## oxygen vacancy with 2 incorporated hydrogen atoms near the interface of amorphous HfO₂ on amorphous InGa₃Zn₂O₈, 5.8 Å into the a-HfO₂ from interface 1
HSE06 results
remark: one site in one model; a lower structure may be missing; the passivant doesn't stay bonded at the defect; not checked against measurements
binding energy (positive if bound) relative to 2 separate atoms of interstitial H 3.8 Å into the amorphous HfO2 (Fermi level at the VBM of amorphous InGa3Zn2O8): -0.62 eV
binding energy (positive if bound) relative to 2 separate atoms of interstitial H 3.8 Å into the amorphous HfO2 (Fermi level at mid-gap of amorphous InGa3Zn2O8): -0.62 eV
binding energy (positive if bound) relative to 2 separate atoms of interstitial H 3.8 Å into the amorphous HfO2 (Fermi level at the CBM of amorphous InGa3Zn2O8): -0.62 eV